Calculated properties

Y7LaN8 (space group Fm-3m, cubic) by DFT (r2SCAN) → calculated energy band gap 0.54 eV
PbWO4 (space group P213) by DFT (r2SCAN) → shear modulus μ 19 GPa, tensile modulus 47 GPa
CdHf (space group P4/nmm, tetragonal), (001) surface plane by DFT (r2SCAN) → E_vac − E_F 3.88 eV
BiAsO3 (space group P2_1/c, monoclinic) by DFT (r2SCAN) → density 6.50 g/cm³, E_hull (compound itself excluded from the hull) 29 meV atom⁻¹, atomization energy per atom 4.05 eV per atom
Cu2Ag5I8 (space group P-42m, tetragonal), (102) surface plane by DFT (r2SCAN) → surface energy σ 0.14 J/m2
InScO3 (space group R-3, rhombohedral) by DFT (r2SCAN) → formation energy from the elements -2.82 eV per atom
Sn3CaNaGeAs4 (space group R3m, rhombohedral) by r2SCAN+rVV10 → formation energy from the elements -0.45 eV per atom
Zr2S (space group Pnma), (001) surface by r2SCAN+rVV10 → E_vac − E_F 3.58 eV